{"compound": "Al3PAs2", "space_group": "P63mc, #186", "method": "LAK", "remark": "doubtful: it includes the strain energy of another functional's geometry", "formation energy from the elements [eV atom⁻¹]": -0.62}
{"compound": "Y2LaSi6", "space_group": "R-3m, #166", "method": "LDA", "formation energy from the elements [eV atom⁻¹]": -0.64}